Task: estimate the LAK result for fluorite-type tin(IV) oxide.
Answer: ΔHf -1.74 eV per atom
Experiment gives SnO2 (tetragonal, P42/mnm) a formation enthalpy of -580.7 kJ/mol, or -2.006 eV/atom (298 K).

Task: estimate the MS0 result for BiScOS2 (P4/nmm).
Answer: volume 19.5 A^3/atom

Task: estimate the r²SCAN result for orthorhombic IrCo5Ni (Cmmm, #65).
Answer: D(E) averaged from about 0.4 eV below to about 0.4 eV above EF 0.914 states/eV per atom, near-EF spin polarization -49.03 % and largest local spin magnetic moment μ_spin 2.014 Bohr magnetons

Q: What does MACE-MPA-0 (machine-learned potential) give for RuWMoO8 (Cm) (-1.5% biaxial strain in the (100) plane)?
A: The volume is 13.7 A^3/atom.

Q: What does LDA give for trigonal Ga2Al4N3As3 (P3m1, #156)?
A: The D(E) averaged from about 0.4 eV below to about 0.4 eV above EF is 0.109 states/eV per atom.

Task: estimate the r2SCAN+D3(BJ)-ATM+SOC result for rhombohedral Zr2WTi2C5 (R-3m, #166) (pressurized to 4 GPa).
Answer: D(E) averaged from about 0.4 eV below to about 0.4 eV above EF 0.228 states/eV per atom

Q: What does r²SCAN give for tetragonal Cs2K3AuO2Te (P-4m2, #115) (constrained to the K3Rb2AuO2Te lattice)?
A: The electron band mass is 1.13 m₀.

Q: What does r²SCAN give for orthorhombic MgCu2SiTe4 (Amm2, #38)?
A: The D_calc is 5.107 g cm⁻³, the average distance from each atom to its closest neighbor is 2.563 angstrom, the a is 4.380 angstrom, the cell length b is 8.593 angstrom, the lattice parameter c is 11.92 angstrom and the average of the 4 shortest interatomic distances from the Si site is 2.640 angstrom.

Q: What does r²SCAN give for trigonal Pt2Si3 (P-3m1, #164) (constrained to the Pt2Al3 lattice)?
A: The D(E) averaged from about 0.2 eV below to about 0.2 eV above EF is 0.416 states/eV per atom.

Task: estimate the LDA result for rhombohedral lithium hydrogen fluoride (R-3m, #166).
Answer: volume 7.9 A^3/atom

Q: What does GGA-PBEsol give for Sc2AsTe (R-3m) (+1% uniaxial strain along [11-20])?
A: The volume is 22.2 A^3/atom.

Q: What does GGA-PBEsol give for orthorhombic PdSiTe (Pca21, #29) (remark: without LO-TO splitting)?
A: The ω_max(Γ) is 341 1/cm.

Q: What does GGA-PBEsol give for tetragonal Nb3Al2 (P4/mbm, #127) (pressurized to 5 GPa)?
A: The volume is 16.3 A^3/atom.

Task: estimate the HSE06+D3 result for trigonal SbTeBr (P3m1, #156) (constrained to the SbSeBr lattice).
Answer: theoretical minimum direct band gap 1.303 eV and median ħω of optical transitions 3.909 eV

Q: What does LDA give for tetragonal Mn5In2Al (I4/mmm, #139)?
A: The magnetization M is 1.14 μ_B/atom.

Q: What does r²SCAN give for hexagonal Ta3Pd2PtIn3 (P-62m, #189)?
A: The D(E) averaged from about 0.2 eV below to about 0.2 eV above EF is 0.622 states/eV per atom.

Task: estimate the MGGAC result for hexagonal MgYCu2 (P63/mmc, #194).
Answer: D(E) averaged from about 0.2 eV below to about 0.2 eV above EF 0.715 states/eV per atom

Task: estimate the GGA-PBEsol result for triclinic GeSiO4 (P1, #1).
Answer: volume 18.6 A^3/atom

Task: estimate the r²SCAN result for Nb2V2Cr6CoNi (P2/m).
Answer: ΔHf 0.16 eV per atom

Task: estimate the PET-OMat-S (machine-learned potential) result for tetragonal LaZn3Al (I4mm, #107) (+1.6% strain applied along the [110] axis).
Answer: volume 20.3 A^3/atom

Q: What does AK13 give for β-NaFeO2-type magnesium silicon nitride?
A: The electron band mass is 0.40 m₀.

Q: What does rSCAN give for K2NiF4-type dipotassium manganese tetrafluoride?
A: The largest local spin magnetic moment μ_spin is 4.606 Bohr magnetons.
In the lab, it shows an ordered moment of 4.54 μB (K2NiF4 type, single crystal, for Mn, 4.2 K, neutron scattering).

Q: What does r²SCAN give for tetragonal antimony(III,V) oxide (I41/amd, #141) (constrained to the BiO2 lattice)?
A: The D(E) averaged from about 0.2 eV below to about 0.2 eV above EF is 0.192 states/eV per atom.

Task: estimate the WC result for tetragonal lithium orthoantimonate (I4/mmm, #139).
Answer: theoretical minimum direct band gap 1.698 eV